First-principles data

Crystal & Symmetry & Theory & Remark & ΔE_mix vs. Amm2 Sr3BaHF7 and Amm2 Pb3BaHF7 [meV/atom] \\
\hline
orthorhombic SrPb2BaHF7 & Amm2 & LAK & doubtful: it includes the strain energy of another functional's geometry & -11.40 \\